Calculated properties

When AlIn5P6 (space group #162) is calculated with WC (remark: doubtful: it includes the strain energy of another functional's geometry), the ΔE_mix vs. P63/mmc AlP and P63/mmc InP is 28.70 meV per atom.